DFT results

With rVV10, we obtain for HfNb₂S₈Ta (C2/m, no. 12) (+1% equibiaxial strain in (100)) a volume of 20.8 Å³ per atom.
Calculations on C₁₈H₁₀S₄ (P1̄, no. 2) (pressure: 6 GPa) with DD-RSH-CAM yield a theoretical smallest direct gap of 1.295 eV.
With PET-OMAD-S (machine-learned potential), we obtain for Si₅Sn₃ (Pmm2, no. 25) an energy of formation of 0.13 eV per atom.
Calculations on Hg2Mg5S7 (I-4m2) with hybrid DFT (HSE06) yield a bulk modulus of 59 GPa.
Calculations on Hf₃SSe₃Te₂ (Cm, no. 8) (ε_biax = +1.6% in the (100) plane, all other strains zero) with HSE06+D3(BJ) yield a theoretical smallest direct gap of 0.923 eV.
In experiments on CuPd (Pm-3m), a = 2.99 Å (CsCl type). Calculations on B2 CuPd (Pm3̄m, no. 221) with DFT (r2SCAN) yield a lattice constant a of 2.984 Å, a density of 10.62 g/cm³ and a mean distance to the nearest neighbour of 2.584 Å.
Calculations on LiNaSSe₃V₂ (C2/m, no. 12) (ε_biax = +3% in the (001) plane, all other strains zero) with hybrid DFT (HSE06) yield a theoretical band gap of 0.63 eV.
Calculations on AlCuScZn (F4̄3m, no. 216) with mBEEF yield a density of states within about 0.2 eV of the Fermi level of 0.273 states/eV per atom and a mean Fermi velocity of 8.605 10⁵ m/s.
Calculations on GeRh₂SiSr₂ (P4mm, no. 99) (-1% equibiaxial strain in (001)) with DFT-PBEsol yield a theoretical band gap of 0.00 eV.
With r2SCAN+rVV10, we obtain for Rb₃TaTe₄ (I4̄3m, no. 217) (+1.2% equibiaxial strain in (001)) a theoretical smallest direct gap of 1.652 eV.
With DD-r2SCANH, we obtain for RbAlAsH (P63mc) a theoretical smallest direct gap of 3.412 eV.
With DFT (r2SCAN), we obtain for Zn2MoO4 (C2/c) (+2.4% uniaxial strain along [010]) a longest distance from Mo to its first shell of neighbours of 1.879 Å and a mean transverse strain of -0.441 %.